Calculated properties

| Compound | Symmetry | System | Functional | Remark | Result |
|---|---|---|---|---|---|
| tetragonal Y2O2Se | I4/mmm | 6 GPa | WC | - | calculated band gap 2.27 eV |
| tetragonal Pb3ZrTi2O9 (lead zirconium titanium oxide) | P4mm | - | DFT-PBEsol | doubtful: it relaxed to a cell whose proportions differ from the given one's by over 8% | formation energy -2.47 eV/atom |
| hexagonal HfTaNb2C4 (hafnium tantalum niobium carbide) | P-6m2 | uniaxial strain ∥ [0001]: -0.75% | DFT-PBE | - | density of states within about 0.2 eV of the Fermi level 0.312 states/eV per atom; energy relative to the unstrained cell 1.355 meV/atom; uniaxial stress, positive in tension -4.258 GPa |
| monoclinic ordered In0.375Ga0.625N | Pm | - | DFT-PBEsol | - | volume 12.8 Å³/atom |